First-principles data

CrGeZr in Pnma, No. 62 was studied in DFT-r2SCAN, where its Ge 4p electron count per atom (filled states) equals 3.2 and its germanium 4p band centre (filled states only, Fermi level at zero) equals -3.05 eV. Gd₄Li₄Rb₂S₉ in C2/m, No. 12 was studied in DFT-HSE06, where its calculated smallest direct gap equals 2.91 eV. Within r²SCAN+rVV10, Cl₆LiNaPu in P3̄1c, No. 163 is found to have a C11 of 40.1 GPa, a C12 of 18.0 GPa, a C13 of 14.6 GPa, a C33 of 30.4 GPa, a C44 of 11.5 GPa and a C15 of 2.7 GPa. Within DFT-r2SCAN, CuO₄PTl in C2/c, No. 15 is found to have a C46 of 1.7 GPa. Ba2CaF8 in C2/m was studied in DFT-r2SCAN, where its g(E_F) equals 0.12 per eV per atom. Ba₂Mn₄O₁₁Y₂ in Cmmm, No. 65 was studied in r²SCAN+U, where its bulk modulus equals 150 GPa. AlFeGa in I4mm, No. 107 was studied in DFT-r2SCAN, where its C11 equals 199 GPa, its C12 equals 71.7 GPa, its C13 equals 87.6 GPa, its C33 equals 219 GPa, its C44 equals 145 GPa and its C66 equals 110 GPa. SnNbTe2 in P-6m2 was studied in r²SCAN+rVV10, where its Sn 5s electron count per atom (filled states) equals 1.8, its tin 5s band centre (filled states only, Fermi level at zero) equals -6.54 eV, its Sn 5p electron count per atom (filled states) equals 2.2, its tin 5p band centre (filled states only, Fermi level at zero) equals -2.57 eV, its Nb 4d electron count per atom (filled states) equals 4.4 and its niobium 4d band centre (filled states only, Fermi level at zero) equals -2.23 eV. BiS₂Sc in P3m1, No. 156 was studied in r²SCAN+rVV10, where its interband part of Im ε(ω) at a photon energy of 0.5 eV equals 0.00, its interband part of Im ε(ω) at a photon energy of 0.75 eV equals 0.00, its interband part of Im ε(ω) at a photon energy of 1 eV equals 0.23, its interband part of Im ε(ω) at a photon energy of 1.25 eV equals 1.4, its interband part of Im ε(ω) at a photon energy of 1.5 eV equals 3.6 and its interband part of Im ε(ω) at a photon energy of 2 eV equals 6.6. Within r²SCAN+rVV10, BaHInPb in P3m1, No. 156 is found to have a Pb 6s electron count per atom (filled states) of 1.5, a centroid of the occupied Pb 6s PDOS (E_VBM = 0) of -8.64 eV, a Pb 6p electron count per atom (filled states) of 3.3, a centroid of the occupied Pb 6p PDOS (E_VBM = 0) of -1.91 eV, a H 1s electron count per atom (filled states) of 1.3 and a centroid of the occupied H 1s PDOS (E_VBM = 0) of -4.41 eV. Within r²SCAN+rVV10, Br₆MgNaSc in P3̄1c, No. 163 is found to have a shortest Sc–Br bond length of 2.65 Å, a shortest Mg–Br bond length of 2.66 Å and a shortest Na–Br bond length of 2.94 Å. Within r²SCAN+U, Cr3B7O13F in F-43c is found to have a shortest B–O bond length of 1.43 Å, a shortest Cr–O bond length of 2.05 Å and a shortest Cr–F bond length of 3.02 Å. Within DFT-r2SCAN, CoIr₂Pd in R3̄m, No. 166 is found to have a ⟨q_Bader⟩(Co) of 0.47 e, a ⟨q_Bader⟩(Ir) of -0.25 e and a ⟨q_Bader⟩(Pd) of 0.03 e. HfSe₆Zr₂ in P3̄m1, No. 164 was studied in r²SCAN+rVV10, where its shear modulus G equals 24.3 GPa, its elastic modulus equals 59.1 GPa, its lateral contraction ratio ν equals 0.22, its calculated density equals 6.04 g/cm^3, its bulk modulus equals 28.8 GPa and its universal elastic anisotropy (A_U) equals 3.4. Within r²SCAN+rVV10 shifted to the HSE06 gap, SrLaCuSe3 in Pnma is found to have a refractive index n along [100] at λ = 589 nm of 2.91, a RI at 589 nm (along b) of 2.98 and a refractive index n in the crystallographic c direction at λ = 589 nm of 2.88. Ga₃La₂Pt in Pmm2, No. 25 was studied in DFT-r2SCAN, where its reflectance at 450 nm equals 40 %, its reflectance at 550 nm equals 43 %, its reflectance at 633 nm equals 44 % and its reflectance at 650 nm equals 45 %.